Calculated properties

Within r2SCAN, nickel substituting for aluminum at the Σ7 (321)[-111] symmetric tilt grain boundary in CsCl-type NiAl (substituting on the most compressed Al site, one antisite atom per 0.92 nm²) (remark: not checked against measurements) is found to have an energy of the segregated solute minus that of the solute on a substitutional site in bulk NiAl of -0.45 eV.